* low-density a-InGaZnO₄ (ρ = 4.75 g/cm³), Zn atom (bonded to 4 O; 3.59 Å from the defect) at an O vacancy (charge +2; the missing O was bonded to 2 In, 1 Ga and 1 Zn; nearest metals Ga at 2.1 Å, In at 2.2 Å, In at 2.7 Å, Zn at 2.9 Å and Ga at 3.1 Å): LAK on r2SCAN geometries (remark: such values missed their lab check; a learned potential made the glass; includes a lasting rearrangement of the glass) C_Q(⁶⁷Zn) -17.8 MHz